formula & symmetry & case & method & calculated gap between filled and empty levels [eV] & net spin moment of the cell [μB] & largest spin moment on one atom [μB] \\
\hline
VNbW2O10 & P4mm & neutral W interstitial, 28-atom cell & HISS & 1.208 & 2 & 0.780 \\